[DFT (r2SCAN)] Zr4RhZn (space group I422): average Bader charge of Zr = 0.77 e, average Bader charge of Rh = -1.85 e, average Bader charge of Zn = -1.22 e
[DFT (r2SCAN)] Sc4Zr2N3S3 (space group C2/c): volume = 14.5 Å³/atom
[r2SCAN+rVV10] KPuTeCl2 (space group Cmcm): plutonium site moment = 4.68 μ_B, tellurium site moment = -0.10 μ_B
[DFT (r2SCAN)] FeRu4Al5 (space group P4/mmm): plasma energy ħω_p = 4.87 eV, RMS Fermi velocity = 4.79 ×10⁵ m/s, λ × ρ0 = 11.5 ×10⁻¹⁶ Ω m², smallest principal plasma frequency = 3.54 eV, ħω_p (max) = 5.42 eV, resistivity–mean free path product along the best axis = 9.16 ×10⁻¹⁶ Ω m²
[DFT (r2SCAN)] Mo2NiP (space group C2/m): C11 = 439 GPa, C12 = 214 GPa, C13 = 163 GPa, C22 = 386 GPa, C23 = 192 GPa, C33 = 420 GPa
[DFT (r2SCAN)] Ta2W3Mo2 (space group R-3m): imaginary dielectric function ε2 (interband only) at 0.5 eV = 57, imaginary dielectric function ε2 (interband only) at 0.75 eV = 43, imaginary dielectric function ε2 (interband only) at 1 eV = 40, imaginary dielectric function ε2 (interband only) at 1.25 eV = 36, imaginary dielectric function ε2 (interband only) at 1.5 eV = 32, imaginary dielectric function ε2 (interband only) at 2 eV = 26
[DFT (r2SCAN)] Rb3AgPu2O9 (space group P-3m1): volume = 15.9 Å³/atom
[r2SCAN+rVV10] Rb2KAu3Sb2 (space group R-3m): electron DOS effective mass = 0.51 m_e, effective density of states at the conduction band edge at 300 K = 9.2e+18 cm⁻³, energy separation between the two lowest conduction bands = 0.67 eV, hole mass = 0.57 m_e, hole density-of-states effective mass = 3.0 m_e, NV (300 K) = 1.3e+20 cm⁻³
[DFT (r2SCAN)] Ca3NiSi3 (space group C2/m): real part of the dielectric function at 633 nm = 6.6, Im(ε) at 633 nm = 14
[DFT (r2SCAN)] hexagonal manganese antimonide: average Bader charge of Mn = 0.64 e, average Bader charge of Sb = -0.64 e
[DFT (r2SCAN)] HoCuPb (space group P63mc): formation energy from the elements = -0.51 eV per atom
[DFT (r2SCAN)] PdPtAuBi (space group F-43m): palladium 4d occupation number per atom = 9.4, centroid of the occupied Pd 4d PDOS (EF = 0) = -2.64 eV, platinum 5d occupation number per atom = 9.2, centroid of the occupied Pt 5d PDOS (EF = 0) = -2.90 eV, gold 5d occupation number per atom = 9.7, centroid of the occupied Au 5d PDOS (EF = 0) = -4.33 eV
[hybrid DFT (HSE06)] RhPd6Ag (space group P4/mmm): calculated band gap Eg = 0.00 eV
[DFT (r2SCAN)] Y3In (space group P63/mmc): formation energy from the elements = -0.35 eV per atom
[r2SCAN+rVV10] C12H13NO3 (space group P21): carbon 2p occupation number per atom = 2.7, band center ε_2p − E_VBM of occupied C states = -4.51 eV, hydrogen 1s occupation number per atom = 0.7, band center ε_1s − E_VBM of occupied H states = -4.86 eV, oxygen 2p occupation number per atom = 4.5, band center ε_2p − E_VBM of occupied O states = -3.41 eV
[DFT (r2SCAN)] ScIrGe2 (space group Immm): Sc 3d partial density of states at the Fermi level per eV per Sc atom = 0.53, Ir 5d partial density of states at the Fermi level per eV per Ir atom = 0.31, Ge 4s partial density of states at the Fermi level per eV per Ge atom = 0.021, Ge 4p partial density of states at the Fermi level per eV per Ge atom = 0.19